rev-vdW-DF2//r2SCAN+rVV10 run on H-terminated Si(100)-(2×1) (one H per dimer atom), etch step (*Si)2(*SiH)SiBr + HCl(g) → (*Si)2SiBrCl + *SiH2 (HCl breaking the Si-Si dimer bond), 1.18 nm² cell (remark: not checked against measurements) finished: ΔE (separated reactants → product) = -0.59 eV
DD-r2SCAN run on beta-Ga2O3 (C2/m), Hf on Ga's site, in its lowest form at each charge (remark: not checked against measurements) finished: relaxation volume of the defect with charge +1, electron chemical potential at the VBM = 8.1 Å^3, relaxation volume for q = +1, E_F at the CBM = 15.2 Å^3, dE_f/dε_∥ ((001) biaxial strain, tension positive, charge state +1, E_F = E_VBM) = -132 meV/%, slope of defect formation energy vs. tensile strain, uniaxial stress along [100], charge +1, Fermi level at the valence band edge = -24 meV/%
DFT-r2SCAN run on amorphous InGaZnO4, O atom (bonded to 2 Ga and 1 Zn at 1.79 to 1.96 Å), defect-free, quenched sample 1 (remark: such values missed their lab check; a learned potential made the glass) finished: electric quadrupole coupling constant C_Q of the O-17 nucleus = 4.93 MHz, EFG tensor asymmetry = 0.65
DFT-HSE06 run on Cl adatom on freestanding monolayer 1T-HfSe2 (remark: a carrier spreads over the cell; such sites, shapes and spins missed their lab check) finished: N_↑ − N_↓ (q = 0) = 1 μB, nearest-neighbor Cl–Hf distance in charge state 0 = 2.42 angstrom, vertical distance of Cl above the outermost atomic plane, charge 0 = 1.72 angstrom, Q_B(Cl) at q = 0 = -0.62 e